Calculations on Cu4Ga3AlSe8 (P-4) with DFT (r2SCAN) yield a modulus of rigidity of 32 GPa and a Young's modulus E of 83 GPa.

With r2SCAN+rVV10, we obtain for Sc2BiTe (P-6m2) a volume per atom of 26.4 Å^3/atom.

Calculations on KMgP (P4/nmm) with hybrid DFT (HSE06) yield a calculated smallest valence-to-conduction band separation at the same k-point of 2.63 eV.

Calculations on orthorhombic indium monosulfide with r2SCAN+rVV10 yield a density ρ of 5.13 g/cm³, a formation energy ΔEcp relative to the most competing phases of -35 meV per atom and a cohesive energy of 3.55 eV atom⁻¹. Experimentally, it has a density of 5.18 g/cm³.

Calculations on BaPt3Zn2 (P6/mmm) with optB86b-vdW yield a calculated VBM–CBM gap of 0.00 eV.

Calculations on Tm15H4O15F11 (P3m1) with DFT (r2SCAN) yield a density ρ of 9.00 g/cm³ and a formation energy ΔEcp relative to the most competing phases of 40 meV per atom.

With hybrid DFT (HSE06), we obtain for Ca3Al2As4 (C2/c) a calculated VBM–CBM gap of 1.73 eV.

Calculations on Ba3AsN (P6_3/mmc) with r2SCAN+rVV10 yield a net magnetic moment μ of 0.00 μ_B/atom.

Calculations on Y3CoO (Pnma) with DFT (r2SCAN) yield a density ρ of 5.75 g/cm³, a cohesive energy of 5.29 eV atom⁻¹ and a total density of states (TDOS) at EF of 0.666 per eV per atom.

Calculations on TiGa3 (I4/mmm) (start: r²SCAN) with G0W0 from r2SCAN yield a G0W0 electron lifetime at 2 eV of 6.7 fs, an electron λ_inel (2 eV, G₀W₀) of 2.1 nm, a τh at 2 eV (G₀W₀) of 9.9 fs, an inelastic scattering length of holes at 2 eV in the G0W0 approximation of 6.5 nm and an electron λ_inel (5 eV, G₀W₀) of 1.1 nm.

Calculations on a (10-10) slab of BeSiF6 (R-3) with DFT (r2SCAN) yield a γ_surf of 0.31 J m-2.

Calculations on Zn(OH)2·H2O (Cc) with DFT (r2SCAN) yield a bulk modulus K of 49 GPa.

Calculations on RuBe3 (Pnma) with DFT (r2SCAN) yield a net magnetic moment μ of 0.00 μ_B/atom.

Calculations on a (10-14) slab of BaPt2Au (R-3m) with DFT (PBEsol) yield a WF of 3.67 eV.

With G0W0 from r2SCAN, we obtain for Ag(C3H4N2)2(BF4) (P-1) a calculated minimum direct G0W0 band gap without excitonic effects of 6.56 eV.

Calculations on CaAsPO6 (P-6c2) with DFT (r2SCAN) yield a volume per atom of 10.8 Å^3/atom.

With r2SCAN+U, we obtain for Mn2Ga3AlO8 (R-3m) a density ρ of 5.32 g/cm³ and a formation energy ΔEcp relative to the most competing phases of 4 meV per atom.

Calculations on alpha-AlF3 (R-3c) with r2SCAN, of the electrons alone, at long wavelengths yield a birefringence Δn of 0.001 and a refractive index (RI) of 1.389. As measured, it has a refractive index of 1.38 (average index).

With r2SCAN+U+rVV10, we obtain for V2Te2O7F2 (P-1) a four-phonon contribution to the total scattering rate of heat-carrying phonons at room temperature (BTE, r2SCAN+U) of 29.0 % and a phonon mean free path at 50% cumulative lattice thermal conductivity at room temperature (BTE, r2SCAN+U) of 7.5 nm.

Calculations on YRu3B2 (P6/mmm) with DFT (PBEsol) yield a modulus of rigidity of 116 GPa and a Young's modulus E of 300 GPa.

With DFT (r2SCAN), we obtain for Y2Cu3Zn8Al6 (R-3m) a phonon-limited resistivity at room temperature along the most conductive direction (r2SCAN) of 11.44 micro-ohm cm, a r2SCAN electrical resistivity anisotropy ratio (max/min) of 1.53, a phonon contribution to the resistivity at 77 K (Ziman formula, r2SCAN meta-GGA) of 2.12 micro-ohm cm, a r2SCAN phonon-limited TCR at room temperature of 0.372 % per K, a Drude relaxation time at room temperature of 21.8 fs and a Drude plasma frequency calculated with r2SCAN of 3.89 eV.

Calculations on LiCo3Ni4Si14 (Immm) (spin-orbit: if heavy) with DFT (r2SCAN) yield a r2SCAN resistivity of a square wire of width 8 nm at room temperature, including any spin-orbit correction of 28.3 micro-ohm cm.

Calculations on Hg2Zn3Se5 (C2) with r2SCAN+rVV10 yield a density ρ of 6.65 g/cm³, a formation energy ΔEcp relative to the most competing phases of 16 meV per atom and a cohesive energy of 2.59 eV atom⁻¹.

Calculations on LaAgOTe (P4/nmm) with DFT (r2SCAN) yield a bulk modulus K of 67 GPa.